Computed values

[PBEsol] amorphous Ti72N18O10, melt-quenched (remark: a learned potential made the glass): density = 4.82 g/cm³
[PBEsol] Cu [Fm-3m, cubic], Zr randomly substituted for Cu, 5.8 per 100 lattice sites: density = 9.06 g/cm³, volume change from the perfect crystal with as many sites (uncertain by 0.5 points or more) = 6.0 %
[PBEsol] ZrN [Fm-3m, cubic], Cu randomly substituted for Zr, 2.9 per 100 lattice sites, or 6% of the Zr sites: density = 7.30 g/cm³, volume change from the perfect crystal with as many sites (uncertain by 0.5 points or more) = -0.2 %
[PBEsol] Ru [P63/mmc, hexagonal], Mg randomly substituted for Ru, 12.0 per 100 lattice sites: density = 11.2 g/cm³, volume change from the perfect crystal with as many sites (uncertain by 0.5 points or more) = 2.5 %